DFT results

When Sc3O3N (P21/m, monoclinic) is calculated with r2SCAN, the C11 is 393 GPa, the C12 is 82.2 GPa, the C13 is 88.0 GPa, the C22 is 400 GPa, the C23 is 131 GPa and the C33 is 304 GPa. When Ti2CrNiRh2Al2 (P-4m2, tetragonal) is calculated with r2SCAN, the Ti 3d PDOS at E_F (states/eV/Ti atom) is 0.51, the Cr 3d PDOS at E_F (states/eV/Cr atom) is 0.98, the Ni 3d PDOS at E_F (states/eV/Ni atom) is 0.83, the Rh 4d PDOS at E_F (states/eV/Rh atom) is 0.30 and the Al 3p PDOS at E_F (states/eV/Al atom) is 0.14. We ran r2SCAN on Fe2Ge (P-3m1, trigonal) and found that its formation enthalpy is 0.04 eV per atom. When CaCrTeO6 (P-31c) is calculated with r2SCAN, the m*_DOS (electrons) is 15 m0, the effective density of states at the conduction band edge at 300 K is 1.5e+21 cm⁻³, the gap to the next-higher conduction band in the same spin channel is 0.00 eV, the hole mass is 11 m0, the valence-band density-of-states effective mass is 11 m0 and the effective density of states in the valence band at 300 K is 9.1e+20 cm⁻³. When MnC2O4·2H2O (C2/c, monoclinic) is calculated with r2SCAN+U+rVV10, the formation enthalpy is -1.32 eV per atom. We ran r2SCAN+rVV10 on ordered Na0.5Li0.5CaCl3 (R3, rhombohedral) and found that its mean Bader atomic volume of sodium is 8.9 Å3, its mean Bader atomic volume of lithium is 3.8 Å3, its mean Bader atomic volume of calcium is 13.2 Å3 and its mean Bader atomic volume of chlorine is 33.7 Å3. We ran r2SCAN on CoNi5 (C2/m, monoclinic) and found that its mean Bader atomic volume of cobalt is 10.3 Å3 and its mean Bader atomic volume of nickel is 10.6 Å3. We ran r2SCAN on ScRu2Al10 (Cmcm, orthorhombic) and found that its main component V_zz of the EFG tensor at Sc is 1.18 ×10²¹ V/m², its (V_xx − V_yy)/V_zz at the Sc site is 0.89, its size of the Sc NMR quadrupolar coupling C_Q is 6.26 MHz, its highest nuclear quadrupole resonance frequency of scandium is 1.23 MHz, its main component V_zz of the EFG tensor at Ru is -1.65 ×10²¹ V/m² and its (V_xx − V_yy)/V_zz at the Ru site is 0.49. When BaSrCdBiAs (Cmc21, orthorhombic) is calculated with r2SCAN+rVV10, the d_NN(Cd–As) is 2.76 Å, the d_NN(Sr–As) is 3.05 Å, the d_NN(Cd–Bi) is 3.06 Å and the d_NN(Ba–As) is 3.23 Å. We ran r2SCAN on Nb2WMn (Fm-3m, cubic) and found that its magnetic moment per atom is 0.00 μB/atom. We ran r2SCAN on BaY4Zn5 (P4/mmm, tetragonal) and found that its main component V_zz of the EFG tensor at Ba is -17.0 ×10²¹ V/m², its (V_xx − V_yy)/V_zz at the Ba site is 0.00, its size of the Ba NMR quadrupolar coupling C_Q is 97.2 MHz and its highest nuclear quadrupole resonance frequency of barium is 48.6 MHz. We ran r2SCAN on Li6NIBr2 (C2/m, monoclinic) and found that its distance to the convex hull is 18 meV/atom, its atomisation energy per atom is 2.97 eV per atom, its ρ is 2.85 g cm⁻³ and its formation energy with SOC is -1.151 eV per atom. We ran r2SCAN on MnRu2 (C2/m, monoclinic) and found that its d_NN(Mn–Ru) is 2.60 Å and its Ru–Ru nearest-neighbor distance is 2.62 Å. When Ag4Al7 (Cm, monoclinic) is calculated with r2SCAN, the mean Bader atomic volume of silver is 20.5 Å3 and the mean Bader atomic volume of aluminum is 14.2 Å3. When Fe2TiO5 (C2/c, monoclinic) is calculated with r2SCAN+U, the maximum spin moment within an atomic sphere is 3.84 Bohr magnetons and the relative energy of the lowest-lying non-altermagnetic spin structure (lowest altermagnet taken as zero) is -18 meV per magnetic atom. When Co17Ni12 (I-43m, cubic) is calculated with r2SCAN+SOC, the spin contribution to the magnetization is 1.49 T. We ran r2SCAN+rVV10 on FrGdHgS3 (Cmcm) and found that its valence-band separation E_v1 − E_v2 within the VBM spin channel is 0.00 eV. We ran r2SCAN on FeCo3Zn2 (Cmmm, orthorhombic) and found that its mean Bader atomic volume of iron is 10.8 Å3, its mean Bader atomic volume of cobalt is 12.0 Å3 and its mean Bader atomic volume of zinc is 11.6 Å3. We ran r2SCAN on Ba2MgAu4Ga3 (P-4m2, tetragonal) and found that its DOS(E_F) (with SOC) is 0.66 per eV per atom. We ran r2SCAN on ScMnCu4Zn2 (P4/mmm) and found that its d_NN(Cu–Zn) is 2.55 Å, its d_NN(Mn–Cu) is 2.55 Å and its d_NN(Sc–Cu) is 2.66 Å. We ran r2SCAN on Mg4Au (I4/m, tetragonal) and found that its formation enthalpy is -0.26 eV per atom. We ran r2SCAN+rVV10 shifted to the HSE06 gap on SmSI-type HfNCl and found that its long-wavelength refractive index is 2.25, its ε_∞ is 5.05, its real part of the complex refractive index at 589 nm is 2.31, its optical anisotropy Δn in the long-wavelength limit is 0.084, its optical anisotropy Δn (589 nm) is 0.097 and its Abbe coefficient is 28. We ran r2SCAN+rVV10 on Rb2ZnU3S8 (R3m, rhombohedral) and found that its normalized first moment of the occupied U 5f projected density of states about the VBM is -0.96 eV, its number of 3p electrons per sulfur atom in filled states is 4.6 and its normalized first moment of the occupied S 3p projected density of states about the VBM is -2.91 eV. When AgMnScCl6 (P-31c, trigonal) is calculated with r2SCAN+U, the distance to the convex hull is 3 meV/atom and the ρ is 3.25 g cm⁻³. We ran r2SCAN on CrNi5Sb (P4/mmm) and found that its ε_2 at 0.5 eV excluding the intraband (Drude) term is 85, its ε_2 at 0.75 eV excluding the intraband (Drude) term is 76, its ε_2 at 1 eV excluding the intraband (Drude) term is 55, its ε_2 at 1.25 eV excluding the intraband (Drude) term is 51, its ε_2 at 1.5 eV excluding the intraband (Drude) term is 46 and its ε_2 at 2 eV excluding the intraband (Drude) term is 27. We ran r2SCAN on V10Ge7 (P-31m, trigonal) and found that its DOS(E_F) is 0.60 per eV per atom. When Sr2GeSe2S2 (P21/m, monoclinic) is calculated with r2SCAN+rVV10, the bulk modulus B is 39 GPa. When ScNbCr4 (F-43m, cubic) is calculated with r2SCAN, the formation enthalpy is 0.20 eV per atom. We ran r2SCAN on La5Sn3N (C2/m, monoclinic) and found that its ρλ along the worst axis is 211 ×10⁻¹⁶ Ω m². We ran r2SCAN on Ca3Rh2Sb3 (Cmcm, orthorhombic) and found that its formation enthalpy is -0.95 eV per atom. We ran r2SCAN on La2Pt2Al (C2/c, monoclinic) and found that its reflectivity (450 nm) is 44 %, its reflectivity (550 nm) is 55 %, its reflectivity (633 nm) is 61 % and its reflectivity (650 nm) is 62 %. When BaTa2F11 (Ibam, orthorhombic) is calculated with r2SCAN, the size of the Ta NMR quadrupolar coupling C_Q is 2057 MHz and the highest nuclear quadrupole resonance frequency of tantalum is 412 MHz.